Simulation summary

Calculations on ZrRu₄Zn₂Ge (P4/mmm) with PET-OMat-S (machine-learned potential) yield a bulk modulus of 187 GPa.
With PET-MAD-S 1.6 (machine-learned potential), we obtain for NbSi₃CGe₃ (Pmm2) a bulk modulus of 102 GPa.